Simulation summary

ωB97M-V/SMD//B3LYP-D4 run on second intermediate in the aqueous cleavage of the Si-Si bond of SiH(OSiH3)(SiH3)-SiH3 (a cluster model of silicon's native oxide) by water (helped by H3PO4), 3 further explicit waters, etchant at 1 mol/L, associative path; at this point: with the bond broken and a new group on the center finished: intrinsic atomic orbital charge on the central Si = 1.16 e, intrinsic atomic orbital charge on the leaving Si = -0.23 e
HSE run on ZrSiO4 in #141, substitutional nitrogen on the oxygen site (N_O), charge +3, spin 1, about C1 symmetry, nucleus: Si with 4 O at 1.58 to 1.77 Å, 2.41 Å from the atom with the most spin (remark: this charge is never the stable one; a lower, rearranged state exists; the isotropic part lacks core polarization) finished: isotropic ²⁹Si hyperfine coupling a = -21.3 MHz, axial ²⁹Si hyperfine coupling b (A∥ = a + 2b) = -2.37 MHz